Calculated properties

Crystal, Symmetry, Case, Method, Remark, Result
Cu3AgI4, P-43m, "Cd substituting for Ag, 1 in 4", PBEsol, -, net spin magnetisation per cell 0.926 μ_B; maximum site-projected spin moment 0.169 μ_B
tetragonal sodium iodide, I4/mmm, "Hg on the Na site, -1.2% (001) epitaxial strain, dopant fraction 1/16", WC, -, net spin magnetisation per cell 0.926 μ_B; maximum site-projected spin moment 0.394 μ_B
silicon, -, "neutral vacancy, 32-atom simulation cell", PBE, "doubtful: the moment doesn't fit the electron count, so bands are partly filled on this k-mesh", net spin magnetisation per cell 0.667 μ_B; maximum site-projected spin moment 0.091 μ_B
orthorhombic zirconia, Ccce, "N on the O site, doped with 12.5% nitrogen and biaxially strained by -3.6% in the (110) plane", PBE, -, net spin magnetisation per cell 1 μ_B; maximum site-projected spin moment 0.511 μ_B
cubic RuCuAl, F-43m, "Sn on the Al site, 1 of 8 replaced", r²SCAN, "doubtful: the moment doesn't fit the electron count, so bands are partly filled on this k-mesh", net spin magnetisation per cell 0.898 μ_B; maximum site-projected spin moment 0.233 μ_B
monoclinic ordered Cd0.4Zn0.6S, Cm, "Tl on the Cd site (site 1 of 2), 1 of 6 replaced", PBE, "doubtful: the moment doesn't fit the electron count, so bands are partly filled on this k-mesh", net spin magnetisation per cell 0.778 μ_B; maximum site-projected spin moment 0.128 μ_B
trigonal ordered Ga0.75Al0.25As, P3m1, "neutral Ga vacancy (site 1 of 3), 32-atom simulation cell", r²SCAN, -, net spin magnetisation per cell 0.906 μ_B; maximum site-projected spin moment 0.156 μ_B
H4PF, P63mc, "neutral H vacancy (next to 1 P), 36-atom cell", PBE, -, net spin magnetisation per cell 1 μ_B; maximum site-projected spin moment 0.363 μ_B
trigonal ordered Sn0.2Si0.8C, P3m1, "Bi on the Sn site, 1 of 4 replaced", PBE, -, net spin magnetisation per cell 0.922 μ_B; maximum site-projected spin moment 0.152 μ_B
tetragonal HfZrTi2O8, I-4m2, "neutral Ti vacancy (site 2 of 2), 36-atom simulation cell", PBEsol, -, net spin magnetisation per cell 4 μ_B; maximum site-projected spin moment 0.618 μ_B
GaAl5AsP5, Pmm2, "neutral P-on-Al antisite (next to 1 As and 3 P), 24-atom cell", PBE, doubtful, net spin magnetisation per cell 0.091 μ_B
monoclinic sodium ferrite, C2/m, "Ni on the Fe site, 1 of 8 replaced", PBE, "doubtful: the moment doesn't fit the electron count, so bands are partly filled on this k-mesh", net spin magnetisation per cell 2.965 μ_B; maximum site-projected spin moment 3.549 μ_B
8H-zinc sulfide, -, "neutral Zn vacancy (site 3 of 4), 48-atom simulation cell", PBEsol, "doubtful: the moment doesn't fit the electron count, so bands are partly filled on this k-mesh", net spin magnetisation per cell 0.851 μ_B; maximum site-projected spin moment 0.091 μ_B
beta-Ge3N4, P63/m, "C substituting for N (site 2 of 2), 1 in 16", PBE+D3(BJ), -, net spin magnetisation per cell 0.999 μ_B; maximum site-projected spin moment 0.381 μ_B
ordered Mg0.5Zn0.5Cl2, -, "Cu on the Zn site in a sheet, dopant: Cu, 25%", RPBE+U, -, net spin magnetisation per cell 1 μ_B; maximum site-projected spin moment 0.675 μ_B
rhombohedral ordered Ge1.5Si1.5N4, R3, "neutral Si vacancy, 28-atom simulation cell", optB88-vdW, -, net spin magnetisation per cell 4 μ_B; maximum site-projected spin moment 0.708 μ_B